ordered Mg$_{0.25}$Cd$_{0.75}$Te in I$\bar{4}$2m was studied in r²SCAN, where its electron band mass equals 0.13 m_0.